DFT results

TiNbSi2 (Immm), (100) surface, 5.4 Å film by DFT (PBE) -> surface energy per unit area 1.93 J/m2
Sb2S3 (R-3m), sheet, 3 layers by PBE+D3(BJ) -> average nearest-neighbour interatomic distance 2.705 angstrom, height difference Δz between the highest and lowest atoms 24.66 angstrom, avg. interlayer spacing 9.087 angstrom
HfZr5N6 (C2/m), (010) slab, film 4.8 angstroms in thickness by r2SCAN meta-GGA -> vacuum work function 3.03 eV
GeSiCSn (R3m), (11-20) surface, 9.3 Å film by SevenNet-l3i5 (machine-learned potential) -> surface energy per unit area 0.88 J/m2
monoclinic NaNiO2, (100) slab, film 10.0 angstroms in thickness by vdW-DF-cx -> total magnetic moment per atom 0.25 μ_B/atom
zinc-blende SnC, (110) slab, H-capped slab of thickness 7.1 Å by PBE+D3 -> valence band maximum below the vacuum level 4.58 eV
CdHg2SeTe2 (P3m1), neutral Hg vacancy (next to 1 Se and 3 Te), supercell size: 24 atoms by HSE06+D3(BJ) (remark: doubtful) -> net μ_spin per cell 0.500 μB, maximum local spin moment 0.109 μB
TiNbO4 (I-4m2), (100) slab, film 5.9 angstroms in thickness by DFT (PBE) (remark: doubtful: it includes the strain energy of another functional's geometry) -> surface energy per unit area 0.67 J/m2